Computed values

Compound	Space group	System	Functional	Remark	Result
In₄CoFe₃	P4/mmm, #123	-	SevenNet-l3i5 (machine-learned potential)	-	G_VRH 27.72 GPa; isotropic Young's modulus in the Voigt–Reuss–Hill (VRH) scheme 78.15 GPa; stiffness matrix element C11 156.4 GPa; stiffness matrix element C12 143.7 GPa; stiffness matrix element C13 139.2 GPa; stiffness matrix element C33 147.4 GPa
RuNiSrSiGe	P-4m2, #115	m/n superlattice, m = 2, n = 2	SevenNet-0 (machine-learned potential)	-	G_VRH 31.39 GPa; isotropic Young's modulus in the Voigt–Reuss–Hill (VRH) scheme 81.77 GPa; ν (Hill average) 0.302; isotropic aggregate V_P 4.206 km s⁻¹; speed of sound (shear waves, polycrystal) 2.238 km s⁻¹; θ_D from the mean sound velocity 281.8 K
ordered ZnSe₀.₂₅Te₀.₇₅	R3m, #160	-	Stillinger-Weber (force field)	-	G_VRH 25.80 GPa; isotropic Young's modulus in the Voigt–Reuss–Hill (VRH) scheme 68.27 GPa; stiffness matrix element C11 103.1 GPa; stiffness matrix element C12 49.37 GPa; stiffness matrix element C13 43.04 GPa; stiffness matrix element C33 101.3 GPa
Co₈VNbLu₂	P-4m2, #115	m/n superlattice, m = 1, n = 1	MACE-MPA-0 (machine-learned potential)	-	G_VRH 25.22 GPa; isotropic Young's modulus in the Voigt–Reuss–Hill (VRH) scheme 70.62 GPa; ν (Hill average) 0.400; isotropic aggregate V_P 3.936 km s⁻¹; speed of sound (shear waves, polycrystal) 1.606 km s⁻¹; θ_D from the mean sound velocity 226.4 K
SrRhO	P42/mmc	-	SevenNet-l3i5 (machine-learned potential)	doubtful: it relaxed to a cell whose proportions differ from the given one's by over 8%	G_VRH 28.32 GPa; isotropic Young's modulus in the Voigt–Reuss–Hill (VRH) scheme 75.56 GPa; stiffness matrix element C11 186.4 GPa; stiffness matrix element C12 77.30 GPa; stiffness matrix element C13 36.93 GPa; stiffness matrix element C33 82.25 GPa
Co₂Ti₂SiGe	P2₁/m, #11	m/n superlattice, m = 2, n = 2	PET-OMat-S (machine-learned potential)	-	G_VRH 83.58 GPa; isotropic Young's modulus in the Voigt–Reuss–Hill (VRH) scheme 215.0 GPa; ω_max(Γ) of the simulation cell 427.9 cm⁻¹; ν (Hill average) 0.286; isotropic aggregate V_P 6.566 km s⁻¹; speed of sound (shear waves, polycrystal) 3.595 km s⁻¹
In₂AlPBi₂	I-4m2, #119	-	PET-OMAD-S (machine-learned potential)	-	G_VRH 19.59 GPa; isotropic Young's modulus in the Voigt–Reuss–Hill (VRH) scheme 51.23 GPa; stiffness matrix element C11 73.77 GPa; stiffness matrix element C12 22.96 GPa; stiffness matrix element C13 36.11 GPa; stiffness matrix element C33 61.60 GPa
Sn₂Ge₂SeSTe₂	Pm, #6	m/n superlattice, m = 1, n = 1	MACE-MPA-0 (machine-learned potential)	-	G_VRH 14.08 GPa; isotropic Young's modulus in the Voigt–Reuss–Hill (VRH) scheme 36.76 GPa; ν (Hill average) 0.306; isotropic aggregate V_P 3.012 km s⁻¹; speed of sound (shear waves, polycrystal) 1.593 km s⁻¹; θ_D from the mean sound velocity 174.6 K
Fe₃Ti₂As₂	R3m, #160	-	MACE-MPA-0+D3(BJ) (machine-learned potential)	-	G_VRH 82.48 GPa; isotropic Young's modulus in the Voigt–Reuss–Hill (VRH) scheme 224.2 GPa; stiffness matrix element C11 384.7 GPa; stiffness matrix element C12 206.9 GPa; stiffness matrix element C13 209.7 GPa; stiffness matrix element C33 365.6 GPa
Ag4Si2TeSSe4	Cm	1 + 1 superlattice	SevenNet-0+D3(BJ) (machine-learned potential)	-	G_VRH 8.87 GPa; isotropic Young's modulus in the Voigt–Reuss–Hill (VRH) scheme 24.76 GPa; ω_max(Γ) of the simulation cell 432.3 cm⁻¹; ν (Hill average) 0.396; isotropic aggregate V_P 3.015 km s⁻¹; speed of sound (shear waves, polycrystal) 1.253 km s⁻¹
Pt₂Mo	I4/mmm, #139	-	SevenNet-l3i5 (machine-learned potential)	doubtful: it relaxed to a cell whose proportions differ from the given one's by over 8%	G_VRH 53.63 GPa; isotropic Young's modulus in the Voigt–Reuss–Hill (VRH) scheme 149.8 GPa; stiffness matrix element C11 298.3 GPa; stiffness matrix element C12 199.7 GPa; stiffness matrix element C13 230.3 GPa; stiffness matrix element C33 261.5 GPa
CaSrGe₂N₂	P4mm, #99	m/n superlattice, m = 1, n = 1	MACE-MPA-0 (machine-learned potential)	-	G_VRH 32.41 GPa; isotropic Young's modulus in the Voigt–Reuss–Hill (VRH) scheme 83.26 GPa; ω_max(Γ) of the simulation cell 723.5 cm⁻¹; ν (Hill average) 0.284; isotropic aggregate V_P 4.766 km s⁻¹; speed of sound (shear waves, polycrystal) 2.616 km s⁻¹
Ni₃Pd	P6₃/mmc, #194	-	EAM (force field)	-	G_VRH 51.84 GPa; isotropic Young's modulus in the Voigt–Reuss–Hill (VRH) scheme 139.1 GPa; stiffness matrix element C11 237.5 GPa; stiffness matrix element C12 131.6 GPa; stiffness matrix element C13 83.74 GPa; stiffness matrix element C33 248.0 GPa
Sn₂AuCuCa	P2/m, #10	m/n superlattice, m = 1, n = 1	PET-MAD-S 1.6 (machine-learned potential)	-	G_VRH 20.68 GPa; isotropic Young's modulus in the Voigt–Reuss–Hill (VRH) scheme 56.31 GPa; ν (Hill average) 0.362; isotropic aggregate V_P 3.496 km s⁻¹; speed of sound (shear waves, polycrystal) 1.627 km s⁻¹; θ_D from the mean sound velocity 192.2 K
ordered In₀.₅Ga₀.₅As	P3m1, #156	m/n superlattice, m = 1, n = 1	MACE-MPA-0+D3(BJ) (machine-learned potential)	-	G_VRH 24.68 GPa; isotropic Young's modulus in the Voigt–Reuss–Hill (VRH) scheme 64.87 GPa; ν (Hill average) 0.314; theoretical Vickers hardness (H_v, empirical model) 3.727 GPa; isotropic aggregate V_P 4.124 km s⁻¹; speed of sound (shear waves, polycrystal) 2.147 km s⁻¹
ordered TaMo₁.₅W₁.₅	Pmmm, #47	m/n superlattice, m = 1, n = 1	PET-OMAD-S (machine-learned potential)	-	G_VRH 93.81 GPa; isotropic Young's modulus in the Voigt–Reuss–Hill (VRH) scheme 250.8 GPa; ν (Hill average) 0.337; isotropic aggregate V_P 4.936 km s⁻¹; speed of sound (shear waves, polycrystal) 2.450 km s⁻¹; θ_D from the mean sound velocity 325.2 K
NbTaLi₂O₄	P-3m1, #164	m/n superlattice, m = 2, n = 2	MACE-MPA-0 (machine-learned potential)	-	G_VRH 96.55 GPa; isotropic Young's modulus in the Voigt–Reuss–Hill (VRH) scheme 245.2 GPa; ν (Hill average) 0.270; isotropic aggregate V_P 6.481 km s⁻¹; speed of sound (shear waves, polycrystal) 3.638 km s⁻¹; θ_D from the mean sound velocity 559.3 K
Cu₂ScLaCa₂Se₆	P-1, #2	m/n superlattice, m = 2, n = 2	PET-OMat-S (machine-learned potential)	-	G_VRH 20.66 GPa; isotropic Young's modulus in the Voigt–Reuss–Hill (VRH) scheme 54.26 GPa; ν (Hill average) 0.313; isotropic aggregate V_P 3.932 km s⁻¹; speed of sound (shear waves, polycrystal) 2.052 km s⁻¹; θ_D from the mean sound velocity 235.7 K
Sn₄Ir₄MgLi	P2₁/m, #11	m/n superlattice, m = 2, n = 2	MACE-MPA-0 (machine-learned potential)	-	G_VRH 43.08 GPa; isotropic Young's modulus in the Voigt–Reuss–Hill (VRH) scheme 115.3 GPa; ν (Hill average) 0.339; isotropic aggregate V_P 3.954 km s⁻¹; speed of sound (shear waves, polycrystal) 1.954 km s⁻¹; θ_D from the mean sound velocity 245.8 K
CeCoSiH	P4/nmm	-	MACE-MPA-0 (machine-learned potential)	-	G_VRH 58.61 GPa; isotropic Young's modulus in the Voigt–Reuss–Hill (VRH) scheme 145.8 GPa; stiffness matrix element C11 203.2 GPa; stiffness matrix element C12 49.31 GPa; stiffness matrix element C13 66.48 GPa; stiffness matrix element C33 109.6 GPa
GaRuSc	Imma, #74	-	SevenNet-l3i5 (machine-learned potential)	-	G_VRH 40.05 GPa; isotropic Young's modulus in the Voigt–Reuss–Hill (VRH) scheme 109.0 GPa; ν (Hill average) 0.361; isotropic aggregate V_P 5.091 km s⁻¹; speed of sound (shear waves, polycrystal) 2.376 km s⁻¹; θ_D from the mean sound velocity 310.8 K
Hf₄Sc₂AsP	C2/m, #12	m/n superlattice, m = 2, n = 2	SevenNet-l3i5 (machine-learned potential)	-	G_VRH 37.62 GPa; isotropic Young's modulus in the Voigt–Reuss–Hill (VRH) scheme 101.6 GPa; ν (Hill average) 0.350; isotropic aggregate V_P 4.182 km s⁻¹; speed of sound (shear waves, polycrystal) 2.007 km s⁻¹; θ_D from the mean sound velocity 246.6 K
GaAg₂RuSc₄	R-3m, #166	-	SevenNet-0 (machine-learned potential)	-	G_VRH 16.27 GPa; isotropic Young's modulus in the Voigt–Reuss–Hill (VRH) scheme 45.69 GPa; stiffness matrix element C11 106.7 GPa; stiffness matrix element C12 67.03 GPa; stiffness matrix element C13 60.69 GPa; stiffness matrix element C33 125.9 GPa
WFe3	Cmcm	-	EAM (force field)	-	G_VRH 96.05 GPa; isotropic Young's modulus in the Voigt–Reuss–Hill (VRH) scheme 252.3 GPa; ω_max(Γ) of the simulation cell 307.8 cm⁻¹; ν (Hill average) 0.314; isotropic aggregate V_P 5.498 km s⁻¹; speed of sound (shear waves, polycrystal) 2.865 km s⁻¹